First-principles data

| Crystal | Symmetry | Case | Method | Remark | Result |
|---|---|---|---|---|---|
| Ru3Rh | No. 44 | - | MACE-MPA-0 (machine-learned potential) | - | bulk elastic modulus 348 GPa |
| CrSbSe | P213 | (001) surface, 6.3 Å film | DFT (PBEsol) | - | surface energy γ 0.64 J m-2 |
| SnAsTe3 | No. 2 | Bi_Te center (4-fold site), site fraction 1/18 | DFT (r2SCAN) | - | average bond length at the dopant site (4 nearest neighbors) 3.100 Å |
| FeCoHfSi2 | No. 119 | Si_Co^0 center, 25 atoms per supercell, pure elements as reference | rVV10 | doubtful: it includes the strain energy of another functional's geometry | E_form 2.09 eV |
| B1 InN | - | Co_In center, site fraction 1/16 | DFT (PBEsol) | - | near-Fermi-level density of states (DOS, window half-width ≈ 0.4 eV) 0.179 states/eV per atom |
| RhCo | C2/m | (001) surface, 17.3 Å film | DFT (PBEsol) | doubtful | net magnetic moment μ 1.06 μB/atom |
| (110)-oriented Pb6S5Te surface | No. 10 | 11.0 Å thick layer | DFT (LDA) | - | electron affinity χ 4.36 eV |
| Ba5GaSi2 | No. 69 | La_Ba center (13-fold site), site fraction 1/20 | PET-OMAD-S (machine-learned potential) | - | energy of substitution -0.19 eV |
| Hf2WAl3 | No. 166 | Sn_Al center, site fraction 1/12 | DFT (r2SCAN) | - | lattice parameter a 5.281 Å; cell length c 13.15 Å; average bond length at the dopant site (6 nearest neighbors) 2.730 Å; relative change in mean atomic volume 1.423 % |
| Nb3WMo2 | - | (010) film, t_film ≈ 8 Å, surface ∥ parent {100}_tet, Re replacing the outermost Mo | SOGGA | - | WF 3.93 eV |
| TiGeO4 | I-4m2 | (100) surface, 7.4 Å film | DFT (r2SCAN) | - | valence band maximum below the vacuum level 7.59 eV |
| CuAgHgSiS4 | No. 7 | - | DFT (PBEsol) | - | m_h* (harmonic average over directions) 0.393 mₑ; formation energy referenced to the Pmn21 phases of Cu2HgSiS4 and Ag2HgSiS4 1.883 meV atom⁻¹ |